DFT results

Within HSE06 ΔSCF on r2SCAN+rVV10 geometries, a B atom (in B2H6; bonded to 3 H, and to N of the surface) of reacted B2H6 (rearranged) on clean (10-10) surface of AlN (surface coverage 1.08 nm⁻²) (remark: its lab check passed, but had no case like this; other products may be lower) is found to have a B 1s binding energy (referenced to the vacuum level of the adsorbate-free surface, calibrated to one measured line) of 194.75 eV.